Task: estimate the PBE+D3(BJ) result for a Va(S) (q = 0) center (site 3 of 7) in trigonal NbMo3S7Se (No. 156) (36-site supercell).
Answer: average outward relaxation of the first-neighbor shell around the defect 0.012 angstrom and largest atomic shift in the host crystal 0.083 angstrom

Q: What does GGA-PBEsol give for an Al(As) (q = 0) center in zincblende aluminum arsenide (54-site supercell)?
A: The average outward relaxation of the first-neighbor shell around the defect is 0.090 angstrom and the largest atomic shift in the host crystal is 0.090 angstrom.

Q: What does PBE+D3(BJ) give for a neutral Se-on-W antisite (site 3 of 4) in W4S5Se3 (P3m1) (36-atom cell)?
A: The average outward relaxation of the first-neighbor shell around the defect is 0.167 angstrom and the largest atomic shift in the host crystal is 0.223 angstrom.

Task: estimate the DFT-LDA result for a Va(Mo) (q = 0) center in orthorhombic WMo2Si6 (No. 21) (36-site supercell).
Answer: average outward relaxation of the first-neighbor shell around the defect -0.071 angstrom and largest atomic shift in the host crystal 0.112 angstrom

Task: estimate the GGA-PBE result for a Va(Bi) (q = 0) center in tetragonal La4BiSb (No. 107) (30-site supercell).
Answer: average outward relaxation of the first-neighbor shell around the defect -0.004 angstrom and largest atomic shift in the host crystal 0.057 angstrom

Task: estimate the GGA-PBE result for a neutral Cl vacancy in RbNiCl3 (P63/mmc) (30-atom cell).
Answer: average outward relaxation of the first-neighbor shell around the defect 0.114 angstrom and largest atomic shift in the host crystal 0.145 angstrom

Q: What does GGA-PBEsol give for a C(N) (q = 0) center in hexagonal TaNbCN (No. 186) (-0.8% biaxial strain in the (0001) plane, 32-atom supercell)?
A: The average outward relaxation of the first-neighbor shell around the defect is -0.014 angstrom and the largest atomic shift in the host crystal is 0.016 angstrom.

Task: estimate the GGA-PBE result for a Va(Al) (q = 0) center (4-fold site) in monoclinic Mg2GaAl3O8 (No. 12) (28-site supercell).
Answer: average outward relaxation of the first-neighbor shell around the defect 0.191 angstrom and largest atomic shift in the host crystal 0.264 angstrom

Q: What does GGA-PBE give for a Va(Zn) (q = 0) center in hexagonal zinc(II) selenide (+2% biaxial strain in the (0001) plane, 36-atom supercell)?
A: The average outward relaxation of the first-neighbor shell around the defect is -0.044 angstrom and the largest atomic shift in the host crystal is 0.120 angstrom.

Task: estimate the GGA-PBE result for a Zn(Ni) (q = 0) center in L10 NiZn (No. 123) (32-site supercell).
Answer: average outward relaxation of the first-neighbor shell around the defect 0.028 angstrom and largest atomic shift in the host crystal 0.063 angstrom

Q: What does GGA-PBEsol give for a neutral Al vacancy (site 2 of 6) in Ta2WMoAl12 (Pmmm) (32-atom cell)?
A: The average outward relaxation of the first-neighbor shell around the defect is -0.044 angstrom and the largest atomic shift in the host crystal is 0.086 angstrom.

Task: estimate the GGA-PBEsol result for a neutral In vacancy (site 2 of 2) in InGa2Sb3 (P1) (24-atom cell).
Answer: average outward relaxation of the first-neighbor shell around the defect -0.407 angstrom and largest atomic shift in the host crystal 0.585 angstrom

Task: estimate the GGA-PBE result for a Va(Co) (q = 0) center (12-fold site) in cubic Mn2Co21B6 (No. 225) (29-site supercell).
Answer: average outward relaxation of the first-neighbor shell around the defect -0.009 angstrom and largest atomic shift in the host crystal 0.009 angstrom

Task: estimate the rev-vdW-DF2 result for a Va(Se) (q = 0) center in monoclinic PdSeS (No. 14) (24-site supercell).
Answer: average outward relaxation of the first-neighbor shell around the defect -0.215 angstrom and largest atomic shift in the host crystal 0.595 angstrom

Task: estimate the r²SCAN result for a neutral Pt-on-Si antisite in HfPtSi (Pnma) (24-atom cell).
Answer: average outward relaxation of the first-neighbor shell around the defect 0.047 angstrom and largest atomic shift in the host crystal 0.198 angstrom

Q: What does GGA-PBEsol give for a neutral Sn vacancy in Ti5Sn3 (P63/mcm) (32-atom cell)?
A: The average outward relaxation of the first-neighbor shell around the defect is -0.059 angstrom and the largest atomic shift in the host crystal is 0.446 angstrom.